Simulation summary

* RbKBaSiTe4 in I222: r2SCAN+rVV10 calculated bandgap energy 1.5 eV